Simulation summary

When the Hf-Co-Ga compound HfCo₄Ga in No. 216 is calculated with DFT (r2SCAN), the avg. Bader charge (Hf) is 1.57 e, the avg. Bader charge (Co) is -0.39 e and the avg. Bader charge (Ga) is 0.00 e.
We ran DFT (r2SCAN) on zirconium tantalum carbide (ZrTa₃C₄) in No. 221 and found that its shortest Ta–C distance is 2.26 Å and its shortest Zr–C distance is 2.26 Å.
When rubidium rhodium fluoride (Rb₃RhF₇) in No. 8 is calculated with DFT (r2SCAN), the Js is 0.055 T.
We ran DFT (r2SCAN) on the Pd-Au compound PdAu₂ in No. 12 and found that its single-crystal elastic constant C46 is -19.3 GPa.
When GaAl3N4 in Cm is calculated with DFT (r2SCAN), the Bader volume averaged over Ga sites is 8.9 Å³, the Bader volume averaged over Al sites is 3.8 Å³ and the Bader volume averaged over N sites is 16.2 Å³.
We ran r2SCAN+rVV10 on rubidium strontium uranium telluride (Rb₂SrUTe₄) in No. 10 and found that its me* is 3.40 mₑ.
When LaMgSiH in P4/nmm is calculated with DFT (r2SCAN), the avg. Bader charge (La) is 1.61 e, the avg. Bader charge (Mg) is 1.51 e, the avg. Bader charge (Si) is -2.45 e and the avg. Bader charge (H) is -0.66 e.
We ran hybrid DFT (HSE06) on KBaPO₄ (potassium barium orthophosphate) in No. 62 and found that its theoretical lowest direct bandgap is 6.91 eV and its theoretical band gap with SOC is 6.91 eV.